Computed values

r²SCAN predicts that InS (P63mc) has an energy relative to the Pnnm phase of 311.0 meV per atom. LAK gives cobalt ditelluride (P63/mmc) (remark: doubtful: it includes the strain energy of another functional's geometry) an energy relative to the Pnnm phase of 97.32 meV per atom. rSCAN gives platinum digermanide (P6/mmm) (remark: doubtful: it includes the strain energy of another functional's geometry) an energy relative to the Pnnm phase of 694.7 meV per atom. DFT-LDA predicts that manganese disulfide (Fd-3m) (remark: doubtful: it includes the strain energy of another functional's geometry) has an energy relative to the Pnnm phase of 218.2 meV per atom. PET-OMat-S (machine-learned potential) predicts that FeSb2 (Pnnm) (started as Pnn2) has an energy relative to the Pnnm phase of 0.00 meV per atom. DFT-LDA gives InSe (Pnnm) (started as P21/c) an energy relative to the Pnnm phase of -0.32 meV per atom. MACE-MPA-0 (machine-learned potential) predicts that iron ditelluride (P63/mmc) (remark: doubtful: it includes the strain energy of another functional's geometry) has an energy relative to the Pnnm phase of 191.9 meV per atom.